Computed values

According to PBE, InSc₂N₃ (C2/m, #12) (ordering with C2/m symmetry, 44% of pairs unlike) has an energy relative to the C2/m order with 50% unlike pairs of -5.279 meV/atom.